Computed values

YLuPBiO8 in I-4m2 by r2SCAN+D3(BJ) -> ΔE$_f$ -2.64 eV/atom
NbZrTi$_2$N$_4$ in Pmm2 by r2SCAN -> V/N 10.4 Å³/atom